(diethylamino)trimethylsilane adsorbed on W (110), bare (10 Pa gas pressure, 1.13 nm² cell) was studied in transition-state theory on optB88-vdW//r²SCAN+rVV10 (remark: not checked against measurements), where its lg θeq for molecular adsorption at 250 °C, with no reactions considered equals -5.8.

TaCl5 adsorbed on NH2/NH-terminated amorphous Si3N4 (4.3 NH2/nm², 4.3 NH/nm²) (10 Pa gas pressure, 1.16 nm² cell) was studied in transition-state theory on ωB97M-V//r²SCAN+rVV10 (remark: not checked against measurements; includes a surface proton's move; one patch of a glass that a learned potential made; the slab has a lower form), where its lg θeq for molecular adsorption at 250 °C, with no reactions considered equals 0.0.

Within transition-state theory on HSE06-D3(BJ)//r²SCAN+rVV10, SiH3(NSi2H6) adsorbed on a-SiO2 (4.1 OH/nm²) (10 Pa gas pressure, 1.45 nm² cell) (remark: not checked against measurements; one patch of a glass that a learned potential made; the slab has a lower form) is found to have a lg θeq for molecular adsorption at 250 °C, with no reactions considered of -5.3.

MoO2Br2 adsorbed on a full inhibitor layer of acetic acid (bound by AcOH + OH* → C2H3O2* + H2O; 5.4 per nm²) on a-Al2O3 (7.2 OH/nm²) (10 Pa gas pressure, 1.11 nm² cell) was studied in transition-state theory on optB88-vdW//r²SCAN+rVV10 (remark: not checked against measurements; one patch of a glass that a learned potential made; the reference layer relaxed to a lower form; the slab has a lower form; with estimated vibrations), where its lg θeq for molecular adsorption at 400 °C, with no reactions considered equals -6.8.

Within transition-state theory on optB88-vdW//r²SCAN+rVV10, (1-ethyl-1,4-cyclohexadiene)(ethylbenzene)ruthenium adsorbed on a full inhibitor layer of bis(dimethylamino)dimethylsilane (bound by SiMe2(NMe2)2 → SiC4H12N* + C2H6N*; 1.1 per nm²), less one molecule per cell, on TiN (100), bare (10 Pa gas pressure, 1.78 nm² cell) (remark: not checked against measurements; with estimated vibrations) is found to have a lg θeq for molecular adsorption at 250 °C, with no reactions considered of -1.5.

Within transition-state theory on rev-vdW-DF2//r²SCAN+rVV10, RuO4 adsorbed on a full inhibitor layer of benzaldehyde (bound by benzaldehyde → C7H5O* + ½ H2; 2.5 per nm²), less one molecule per cell, on bare Ru(0001) (1.57 nm² cell, gas at 10 Pa) (remark: not checked against measurements; the adsorbed precursor has a lower state, perhaps behind a barrier; with estimated vibrations) is found to have a lg θeq for molecular adsorption at 250 °C, with no reactions considered of 0.0.

(cyclopentadienyl)tris(dimethylamido)hafnium adsorbed on a full inhibitor layer of bis(dimethylamino)dimethylsilane (bound by SiMe2(NMe2)2 + H* → SiC4H12N* + C2H7N; 1.7 per nm²) on a-HfO2 (6.7 OH/nm²) (10 Pa gas pressure, 1.19 nm² cell) was studied in transition-state theory on rev-vdW-DF2//r²SCAN+rVV10 (remark: not checked against measurements; one patch of a glass that a learned potential made; with estimated vibrations), where its lg θeq for molecular adsorption at 250 °C, with no reactions considered equals -10.3.

Within transition-state theory on r²SCAN+rVV10, MoO2Cl2 adsorbed on a full inhibitor layer of bis(dimethylamino)dimethylsilane (bound by SiMe2(NMe2)2 → SiC6H17N2* + ½ H2; 2.0 per nm²) on Mo (110), bare (10 Pa gas pressure, 1.54 nm² cell) (remark: not checked against measurements; the adsorbed precursor is ionized, so this holds only at about one per cell; with estimated vibrations) is found to have a lg θeq for molecular adsorption at 400 °C, with no reactions considered of -2.5.

(cyclopentadienyl)tris(dimethylamido)hafnium adsorbed on a full inhibitor layer of 2,2,6,6-tetramethyl-3,5-heptanedione (enol) (bound by Hthd → C11H19O2* + ½ H2; 1.3 per nm²) on Cu (111), bare (10 Pa gas pressure, 1.48 nm² cell) was studied in transition-state theory on optB88-vdW//r²SCAN+rVV10 (remark: not checked against measurements; the inhibitors move aside, over an unknown barrier; with estimated vibrations), where its lg θeq for molecular adsorption at 250 °C, with no reactions considered equals -4.2.